{"compound": "Al5Mg7Ca", "space_group": "Imm2", "method": "r2SCAN meta-GGA", "Al–Al nearest-neighbor distance [Å]": 2.78, "shortest Mg–Al distance [Å]": 2.86, "Mg–Mg nearest-neighbor distance [Å]": 2.94, "shortest Ca–Mg distance [Å]": 3.43}